First-principles data

Compound  Symmetry  Case  Functional  Remark  Result
rs-GaN doped with 8.33 cation% Mg and 8.33 anion% O  -  σ = 0, single SQS configuration, Ga44Mg4N44O4  HSE06 on r²SCAN+rVV10 geometries  this method missed its lab check  theoretical Eg (counting any defect levels) 2.16 eV
pristine Ir(111)  -  ordered monolayer of the phosphonic acid C8H19O3P (R-PO(OH)2 → RPO3H* + ½ H2, R = octyl)  r²SCAN+rVV10 on rev-vdW-DF2 geometries  not checked against measurements; a thicker slab probably binds a little more strongly; a small difference, which magnifies errors  differential reaction energy per molecule from 3.93 to 4.49 molecules/nm² (negative = favorable) -1.5 eV; differential reaction energy per molecule from 4.49 to 5.24 molecules/nm² (negative = favorable) -1.9 eV
hexagonal TaSi2 (tantalum disilicide)  P6222  substitutional Mg on the Ta site at a stacking fault on the (0001) plane, R = 1/6[2-1-10]  PBEsol on r²SCAN geometries  not checked against measurements  segregation energy at the site closest to the fault plane (negative = bound) 0.234 eV; segregation energy at the lowest-energy site near the fault (negative = bound) 0.067 eV
one Pb interstitial in FSG (SiOF) with 7% F  -  charge state +1, averaged over cells  PBEsol on r²SCAN geometries  not checked against measurements; the glass is a bond-switching model  migration energy barrier to a distance of 10 Å, referenced to the lowest site 1.06 eV
H_O defect, a single H in place of O, in a-In2O3  -  H bound to a pair of In atoms at distances of 1.92 and 2.11 Å, q = 0, no O closer to H than the one at 2.65 Å  r2SCAN  a learned potential made the glass  net charge on H by Bader partitioning -0.49 e
a-InGaZnO (In:Ga:Zn = 2:1:1)  -  In atom (bonded to 6 O; 2.53 Å from the defect) at interstitial H (charge -1; as a hydroxyl; nearest metals In at 2.5 Å, Zn at 2.5 Å, In at 2.6 Å, In at 2.6 Å and Zn at 2.7 Å)  HSE06 on r²SCAN geometries  such values missed their lab check, which had only other elements; a learned potential made the glass; metals trap two of the electrons, and in HSE06 such forms are almost never as stable as charge +1  indium-115 quadrupolar coupling C_Q 268 MHz
bare Ru(0001) surface  -  full inhibitor layer of benzotriazole (bound by benzotriazole → C6H5N3*), surface cell area 1.57 nm², 1.9 molecules nm⁻²  r²SCAN+rVV10  -  widest pinhole diameter upon removal of the most weakly adsorbed molecule 5.8 angstrom; fraction of surface area covered by the molecules' vdW spheres 0.80; largest pinhole diameter 3.4 angstrom; mean top-atom height of the adsorbed molecules above the surface 3.2 angstrom
Co(0001) + 4.8 Br nm⁻² (terrace)  -  etch step *CoBr + *Br → CoBr2(g) (the Co is an adatom, and takes Br from the terrace), A = 0.84 nm² per surface cell  r²SCAN+rVV10  not checked against measurements; the open-shell product is less sure  reaction energy including product desorption 3.01 eV; desorption energy of the gas-phase product from its most stable adsorbed configuration found 3.18 eV
amorphous In-Ga oxide (In:Ga = 1:2)  -  O atom (bonded to 4 Ga; 3.10 Å from the defect) at interstitial H (charge +1; as a hydroxyl; nearest metals Ga at 2.5 Å, Ga at 2.5 Å, Ga at 2.7 Å, Ga at 3.3 Å and Ga at 3.5 Å)  HSE06 on r²SCAN geometries  such values missed their lab check; a learned potential made the glass  NQCC C_Q for ¹⁷O 2.10 MHz
clean (010)-oriented NiSi surface (Pnma convention, b shorter than a and c)  -  Cl atom (in CH3Cl2Si; bonded to Si, and to Ni of the surface) of reacted SiMeCl3 (split into CH3Cl2Si (on Ni and Si) and Cl (on Si)), θ = 0.89 nm⁻²  RPBE ΔSCF on r²SCAN+rVV10 geometries  not checked against measurements; the thin slab distorts; the surface is metastable, as it has a lower form; other products may be lower  core-level Cl 2p3/2 binding-energy shift (relative to Cl bonded to Si in gaseous SiMeCl3, after adding the adsorbate-free surface's work function) -2.12 eV
pristine Ta(110)  -  ordered monolayer of the thiol C8H18S (R-SH → RS* + ½ H2, R = octyl), coverage 3.72 molecules nm⁻², 2 per surface cell  r²SCAN+rVV10 on rev-vdW-DF2 geometries  this kind of calculation missed its lab check; such changes were mostly too negative  work function shift ΔΦ on coating -2.28 eV
cyclic fragment cyclo[C(CH2CH3)(SiI3)CHCHCHCH] on Ru/Si-terminated RuSi(110) with CsCl-type structure  -  -  rev-vdW-DF2  this method missed its lab check on binding energies  ΔG of adsorption at 200 °C and a pressure of 10 Pa, harmonic adsorbate model 0.03 eV; ΔG of adsorption at 300 °C and a pressure of 10 Pa, harmonic adsorbate model 0.32 eV; ΔG of adsorption at 400 °C and a pressure of 10 Pa, harmonic adsorbate model 0.61 eV
AlCl3* on Mo(321)  -  -  optB88-vdW//rev-vdW-DF2  the same calculation in rev-vdW-DF2 missed its lab check on binding energies; some starts fell apart, so it may be short-lived  ΔG of adsorption at 200 °C and a pressure of 10 Pa, harmonic adsorbate model -2.16 eV; ΔG of adsorption at 300 °C and a pressure of 10 Pa, harmonic adsorbate model -1.90 eV; ΔG of adsorption at 400 °C and a pressure of 10 Pa, harmonic adsorbate model -1.65 eV
amorphous HfO2 with 6.7×10¹⁴ F atoms/cm²  -  etch step *HfF5 + *O + HF(g) + HF(g) → *HfF5-F + *O-H + HF(g) (HF splitting its H-F bond over HfF5 and O, with a second HF as the proton's relay), at a site where one Hf atom starts bonded to F at 1.89, F at 2.06, F at 2.09, F at 2.15, F at 2.16, O at 1.96 Å, 1.19 nm² cell  HSE06-D3(BJ)//r²SCAN+rVV10  not checked against measurements; one patch of a glass that a learned potential made; one site of one small amorphous model; the surface is metastable, as it has a lower form  ΔEco-ads of the two molecules prior to reaction (negative means binding) -1.31 eV; reaction energy from the separated reactants to the separated products -0.41 eV; ΔE (separated reactants → separated products, best site) -0.72 eV; reaction energy from the separated reactants to the adsorbed products, before desorption -1.32 eV
amorphous InGaZnO4 of low density (4.75 g/cm³)  -  Ga atom (bonded to 4 O; 2.94 Å from the defect) at an O vacancy (charge 0; the missing O was bonded to 1 In, 2 Ga and 1 Zn; nearest metals Ga at 1.6 Å, In at 2.1 Å, Ga at 2.2 Å, Zn at 2.5 Å and Ga at 2.9 Å)  r2SCAN  such values missed their lab check; a learned potential made the glass  ⁷¹Ga quadrupole coupling C_Q (eQV_zz/h) -15.2 MHz; quadrupolar asymmetry 0.53
alpha-aluminum(III) oxide  -  Mg-on-Al substitution, defects of charge -1 at 1×10²⁰ cm⁻³, no scattering by free electrons or holes, mean over crystal directions  HSE06 (partly with r²SCAN force constants) + T-matrix and Boltzmann transport  the same calculation in r2SCAN missed its lab check on dopants that give free carriers; the defect's scattering is probably a little low  200 K lattice thermal conductivity 68.4 W/(m K); 400 K lattice thermal conductivity 24.9 W/(m K); 600 K lattice thermal conductivity 15.9 W/(m K)
an intermediate of the gas-phase ligand exchange NbCl5 + BH3 → NbHCl4 + BH2Cl  -  singlet, with both the old and the new bonds  ωB97X-D3(BJ)  -  r(B–Cl) for the bond made in the reaction 1.93 angstrom; Mayer bond order of the B–Cl bond formed in the reaction 0.73
freestanding (112)-oriented tetragonal ZrO2 (P42/nmc) thin film with a thickness of 8 cation layers  -  indexed using lattice parameters 3.6, 3.6 and 5.2 Å, applied biaxial strain of -1.5%, nothing adsorbed  r²SCAN+rVV10  not checked against measurements  mean bond length of surface oxygen with 2 cation neighbours 2.06 angstrom; mean Bader charge of 2-coordinate oxygen at the surface -1.28 e; mean bond length of surface oxygen with 3 cation neighbours 2.12 angstrom; mean Bader charge of 3-coordinate oxygen at the surface -1.30 e
an O vacancy near the interface of Al2O3 on GaN(0001)  -  1.1 Å into the amorphous Al2O3 from interface 2, the N face, (000-1), of GaN against Al2O3, total charge 0, reaction: among the atoms of the O vacancy + H2, a step that breaks O-Al, Al-O, Al-Al, Al-H and O-H and forms Al-O, Al-H, Al-H, Al-O, Al-H, Al-O and Al-H  RPBE  one path at one site in one model; a more direct path may be much lower; not checked against measurements  reverse barrier 2.17 eV
AlN(10-10) (clean surface)  -  F atom (bonded to W; F-W 1.82 Å; one of 2 alike) of intact adsorbed WF6, θ = 1.08 nm⁻²  r²SCAN on r²SCAN+rVV10 geometries  partly dissociated, with a bond stretched by over 18%; at best metastable, as a reacted form is lower  Bader effective charge of fluorine in the ground state -0.55 e
Si0.5Ge0.5(100)-(2×1), with one H on each dimer atom  -  etch step (*Si)2Ge(OH)2 + H2O(g) + H2O(g) → (*Si)Ge(OH)3 + *SiH + H2O(g) (H2O breaking the Ge-Si back bond, with a second H2O as the proton's relay; once the site has reacted with 1 H2O), at the Ge that starts bonded to O at 1.79, O at 1.81, Si at 2.40 and Si at 2.41 Å, whose 2.40 Å bond breaks, 1.22 nm² cell  r²SCAN+rVV10  one random arrangement of the alloy  Ge-O distance at the transition state (a bond that the reaction forms) 1.85 Å; O-H distance at the transition state (a bond that the reaction forms) 1.06 Å; Si-H distance at the transition state (a bond that the reaction forms) 1.95 Å; O-H distance at the transition state (a bond that the reaction breaks, shorter of two) 1.15 Å; O-H distance at the transition state (a bond that the reaction breaks, longer of two) 1.44 Å; germanium–silicon separation in the transition state for the bond that breaks 3.69 angstrom
a-InGaZnO (In:Ga:Zn = 4:2:3)  -  O atom (neighbours In at 2.06 Å (which has 5 O), In at 2.17 Å (6 O), Zn at 2.17 Å (5 O), In at 2.18 Å (6 O)), quenched structure 6, no defects  r²SCAN ΔSCF  not checked against measurements; a learned potential made the glass  XPS chemical shift ΔEb of the O 1s level relative to its mean in the defect-free film -0.14 eV
D513 Ni2Al3(11-20) / 7 atomic planes of N-terminated rock-salt TiN(111) / D513 Ni2Al3(11-20) junction  -  stack listed bottom to top, 3:14:3 surface unit cells, maximum strain 4.1%, twist between close-packed rows of successive crystals 17° then 17°  RPBE  the same calculation in r2SCAN missed its lab check; an idealized interface; a lower structure may exist  work of adhesion at the upper TiN/Ni2Al3 interface 2.60 J m⁻²
β-Si3N4(0001) surface with 6.0 NH2/nm² and 6.0 NH/nm²  -  reaction N-TaCl4* + NH3 → N-TaCl3(NH2)* + HCl (co-reactant's ligand exchange; following N-H* + TaCl5 → N-TaCl4* + HCl; the grafted Ta is bonded to one N of the surface; one surface proton has also moved), lateral cell area of 1.50 nm²  r²SCAN+rVV10  the saddle may be that of another motion  ZPE(TS) − ZPE(adsorbed state) -0.01 eV; ZPE correction to the apparent activation barrier, measured from the separated reactants 0.10 eV
cubic W (wolfram)  Im-3m  unsupported 3.02-nm-thick nanosheet with (111) faces, made, 33 ML, T = 300 K, I ∥ [1-21]  RPBE on rescaled r²SCAN geometries  not checked against measurements  Sharvin conductance per unit width 16.4 G₀/nm; ballistic conductance per unit area 0.416 ×10¹⁵ S/m²; ratio of ballistic conductance per cross-sectional area to that of the bulk 0.487; conductivity relative to bulk at the same constant relaxation time 0.273
the intrinsic stacking fault on (111) in a random zinc-blende In0.5Ga0.5P alloy  -  without segregation  r2SCAN  -  dilatation normal to the fault 0.024 angstrom
amorphous InZnO_x (In/Zn = 1/1)  -  O atom (neighbours In at 1.97 Å (which has 5 O), In at 2.08 Å (6 O), In at 2.12 Å (6 O); 3.8 Å from the defect) at an O vacancy (charge +2; the missing O was bonded to 3 In and 1 Zn; nearest metals In at 2.1 Å, Zn at 2.5 Å, In at 2.6 Å, In at 2.6 Å and In at 3.5 Å), broadening of 1 eV, energy axis shifted so the ZnO peak matches experiment  LAK with a full core hole on r²SCAN geometries  not checked against measurements; a learned potential made the glass; includes a lasting rearrangement of the glass  O K-edge absorption cross section at the 1st of 3 peaks 0.98 Mb; cross section at the 2nd of 3 maxima in the O K-edge NEXAFS 0.64 Mb; σ_peak (O K-edge XAS, peak 3 of 3) 0.53 Mb
Al(N(CH3)2)(EtCp) adsorbed on Al/Ir-terminated IrAl(110)  -  -  r²SCAN+rVV10//rev-vdW-DF2  the same calculation in rev-vdW-DF2 missed its lab check  formation energy relative to Al(s), CH4(g), NH3(g) and H2(g) 6.01 eV
layered hexagonal (held flat) AlN with Mg on 16.7% of the cation sites and Ta on 8.33% of the cation sites  -  clamped to the wurtzite phase's (0001) plane at -3% biaxial strain, one quasi-random Al36Mg8Ta4N48 cell  HSE06 on r²SCAN+rVV10 geometries  this method missed its lab check  theoretical Eg (counting any defect levels) 1.60 eV
methylated amorphous SiO2 (a model of SiOCH), with 2.8 Si-CH3 and 1.4 OH per nm²  -  reaction O-H* + RuCpEt(CO)2 → O-RuEt(CO)2* + CpH (RuCpEt(CO)2 = dicarbonyl(cyclopentadienyl)(ethyl)ruthenium) at a full inhibitor layer of (dimethylamino)trimethylsilane (bound by SiMe3(NMe2) + H* → SiC3H9* + C2H7N; 0.7 per nm²), 1.45 nm² cell, gas at 10 Pa  transition-state theory on HSE06-D3(BJ)//r²SCAN+rVV10  not checked against measurements; one patch of a glass that a learned potential made; the slab may have a lower form; with estimated vibrations  log10 of the site-normalised net rate (s⁻¹) at 150 °C, parallel reactions not considered -14.9; log10 of the site-normalised net rate (s⁻¹) at 250 °C, parallel reactions not considered -11.9; log10 of the site-normalised net rate (s⁻¹) at 350 °C, parallel reactions not considered -10.1
a-InGaZnO (In:Ga:Zn = 1:1:2)  -  O atom (neighbours Zn at 1.88 Å (which has 3 O), Zn at 2.09 Å (4 O), In at 2.13 Å (5 O), In at 2.26 Å (6 O); 2.23 Å from the defect) at an O vacancy (charge +2; the missing O was bonded to 1 Ga and 2 Zn; nearest metals Zn at 1.9 Å, Zn at 2.1 Å, Ga at 2.6 Å, Ga at 3.1 Å and Zn at 3.2 Å)  r2SCAN  such values missed their lab check; a learned potential made the glass  NQCC C_Q for ¹⁷O -2.15 MHz; quadrupolar asymmetry 0.68
electron-induced dipolar dissociation of gaseous FeCl3 into Cl⁻ and FeCl2⁺  -  -  B2GP-PLYP-D3(BJ)//ωB97X-D3(BJ)  not checked against measurements  thermodynamic threshold energy at 0 K 8.93 eV